Calculated properties

Q: What does rev-vdW-DF2//r2SCAN+rVV10 give for the etch step (*N)2SnF2 + HCl(g) → (*N)SnClF2 + *NH (HCl breaking the Sn-N back bond; once the site has reacted with 1 HF; Sn in place of the reacting Si atom; the site also has a dative bond to *NH2) on NH2/NH-terminated β-Si3N4(0001) (6.0 NH2/nm², 6.0 NH/nm²) (1.50 nm² cell) (remark: not checked against measurements; a proton is already shared or passed in the adsorbed state)?
A: The initial-state adsorption energy Ead (negative for binding) is -1.08 eV.

Q: What does HSE06-D3(BJ)//r2SCAN+rVV10 give for the reaction O-SiCl3* + H2 → O-SiHCl2* + HCl (co-reactant's ligand exchange; following O-H* + SiCl4 → O-SiCl3* + HCl; the grafted Si is bonded to one O of the surface) on α-cristobalite SiO2(101) with 4.9 single silanols per nm² (1.63 nm² cell) (remark: not checked against measurements)?
A: The reactant Ead (negative for exothermic adsorption) is -0.09 eV, the reaction energy from separated reactants to separated products is 0.84 eV, the reaction energy at the best site found, after byproduct desorption and relative to the separated reactants is 0.79 eV, the ΔE (separated reactants → adsorbed products, before desorption) is 0.59 eV and the gaseous product desorption energy is 0.25 eV.

Task: estimate the HSE06-D3(BJ)//r2SCAN+rVV10 with a ωB97M-V cluster correction result for the reaction CH3(g) + H* → CH4(g) (abstraction by a radical) at a surface Si atom on H-terminated Si(001)-(2×1) (2.36 nm² cell) (remark: not checked against measurements).
Answer: reactant Ead (negative for exothermic adsorption) -0.15 eV, reaction energy from separated reactants to separated products -1.22 eV, ΔE (separated reactants → adsorbed products, before desorption) -1.37 eV and gaseous product desorption energy 0.15 eV

Task: estimate the RPBE//r2SCAN+rVV10 result for the reaction Si2Cl6(g) + H* → SiCl3* + SiHCl3(g) (exchange with a surface group; the two bonds swap partners) at a surface Ge atom on H-terminated Ge(111) (1.25 nm² cell) (remark: not checked against measurements).
Answer: pre-reaction adsorption energy, negative when bound 0.21 eV, reaction energy from separated reactants to separated products -0.11 eV, reaction energy ΔE, separated reactants → adsorbed products (before desorption) 0.12 eV and product desorption energy -0.23 eV

Q: What does rev-vdW-DF2//r2SCAN+rVV10 give for the etch step COF2(g) → CO (on 1 C) + 2 F (each on 1 Si) (COF2 breaking its C-F bond) on bare 4H-SiC (11-20) slab (1.07 nm² cell) (remark: not checked against measurements)?
A: The binding energy of the reactant on the surface before reaction (negative if bound) is -0.30 eV and the energy of reaction, separated reactants to product is -4.73 eV.

Q: What does rev-vdW-DF2//r2SCAN+rVV10 give for the ligand transfer O* + SOF2 → O-SOF* + F*, which hands F to a top Hf atom (originally bonded to 6 O) on m-HfO2(-111), clean surface (1.31 nm² cell) (remark: not checked against measurements)?
A: The binding energy of the reactant on the surface before reaction (negative if bound) is -0.89 eV and the energy of reaction, separated reactants to product is -2.26 eV.